Simulation summary

Q: What does PBE+D3(BJ) give for S₇SeTa₃W (space group P3m1)?
A: The E_form is -1.07 eV per atom.